Simulation summary

- monoclinic (P21/c) HfO2, clamped to the polar phase's (101) plane at -2% biaxial strain, in its own lowest orientation: HSE06 on r²SCAN+rVV10 geometries (remark: not checked against measurements; the monoclinic phase is strongly distorted) highest occupied state relative to that of the polar Pca2_1 film (anion alignment) -0.10 eV, lowest unoccupied level relative to that of the polar Pca21 film, aligned at the anions 0.04 eV
- non-polar Pbcn phase of HfO₂ with 3.12% of the cations replaced by Ba and 1.56% of the O sites vacant for charge compensation, epitaxially strained to the (111) plane of the polar phase at +3% biaxial strain, in its own lowest-energy orientation, single Hf₃₁BaO₆₃ SQS: HSE06 on r²SCAN+rVV10 geometries (remark: not checked against measurements) highest occupied state relative to that of the polar Pca2_1 film (anion alignment) -0.14 eV, lowest unoccupied level relative to that of the polar Pca21 film, aligned at the anions 0.00 eV